When Sc$_2$Pt$_7$Al$_{12}$ (No. 174) is calculated with r²SCAN, the reflectance (450 nm) is 54 %, the reflectance (550 nm) is 58 %, the reflectance (633 nm) is 60 % and the reflectance (650 nm) is 61 %.
When K$_5$CuO$_2$Se (No. 123) is calculated with r2SCAN+rVV10 shifted to the HSE06 gap, the computed onset above band gap is 0.41 eV, the onset of direct absorption at 10 per μm is 4.15 eV, the direct absorption at 589 nm is 0.00 per μm and the efficiency of an ideal solar cell 0.5 μm thick by direct absorption is 2.8 %.
We ran r²SCAN on HfTi$_5$Ru$_6$ (No. 71) and found that its interband ε2 (0.5 eV) is 15, its interband ε2 (0.75 eV) is 19, its interband ε2 (1 eV) is 18, its interband ε2 (1.25 eV) is 17, its interband ε2 (1.5 eV) is 19 and its interband ε2 (2 eV) is 37.
We ran r2SCAN+rVV10 on NaCdPuCl$_6$ (No. 163) and found that its magnetisation is 0.24 T.
When Ag$_3$Au$_2$In$_2$ (No. 12) is calculated with r²SCAN, the permittivity at 633 nm (ε1) is -23 and the permittivity at 633 nm (ε2) is 17.
We ran r²SCAN on SrMg5Si3 (Cmcm) and found that its states at the Fermi level is 0.040 per eV per atom.
We ran r2SCAN+rVV10 on Cs2MgCdAs2 (P-4m2) and found that its nearest neighbours (Cd–As) is 2.76 Å, its nearest neighbours (Mg–As) is 2.76 Å and its nearest neighbours (Cs–As) is 3.61 Å.
When Sc5Te (P4/mmm) is calculated with r²SCAN, the nearest neighbours (Sc–Te) is 3.11 Å and the nearest neighbours (Sc–Sc) is 3.12 Å.